Task: estimate the DFT-r2SCAN result for cubic MnSc2S4 in Fd-3m, cubic.
Answer: electrons per atom (filled shells, Mn 3d) 5.3, band centre from the valence band top (filled shells, Mn 3d) -2.49 eV, electrons per atom (filled shells, Sc 3d) 1.6, electrons per atom (filled shells, S 3p) 4.9 and band centre from the valence band top (filled shells, S 3p) -2.42 eV

Q: What does r2SCAN+rVV10 give for trigonal InSiSe3 in P-31m, trigonal?
A: The electrons per atom (filled shells, In 5s) is 1.0, the band centre from the valence band top (filled shells, In 5s) is -5.48 eV, the electrons per atom (filled shells, In 5p) is 1.6, the electrons per atom (filled shells, Si 3p) is 2.4, the electrons per atom (filled shells, Se 4p) is 4.4 and the band centre from the valence band top (filled shells, Se 4p) is -2.33 eV.